DFT results

crystal	symmetry	theory	result
rhombohedral BaGeTe₂	No. 166	DFT-r2SCAN	electronic permittivity 11.05; lowest optical vibration at Γ -32 cm⁻¹; highest vibration at Γ, with the longitudinal shift 152 cm⁻¹
RbKPt	F-43m	DFT-HSE06	computed least direct gap 2.44 eV
KAg$_{3}$O$_{2}$	Ima2, No. 46	DFT-r2SCAN	density 6.04 g/cm³; energy above competing phases 15 meV/atom; cohesive energy 3.04 eV/atom
CsPt2Bi2	I4/mmm	r²SCAN+rVV10	width of the clear window above the lowest plasmon 0.00 eV; width of the hyperbolic range of photon energy 0.25 eV; chroma C* 12; lightness L* 73; redness a* -10; yellowness b* 6